r2SCAN+rVV10 gives GaRh2Sr2 (C2/c) a bulk modulus of 71 GPa.
DFT (r2SCAN) gives BaRh3Ge2 (Imma) a bulk modulus of 132 GPa.
DFT (r2SCAN) gives GaCu2BSe4 (I-4) a bulk modulus of 81 GPa.
DFT (PBEsol) gives ZrCu2Te3 (C2/m) a bulk modulus of 48 GPa.
DFT (r2SCAN) gives AlTiSi (Cmcm) a bulk modulus of 128 GPa.
r2SCAN+rVV10 gives La3NI3 (P21/m) a bulk modulus of 36 GPa.
r2SCAN+rVV10 gives LiSr2Rh (R3m) a bulk modulus of 22 GPa.
r2SCAN+rVV10 predicts that RhLa5Sb2 (Pnma) has a bulk modulus of 55 GPa.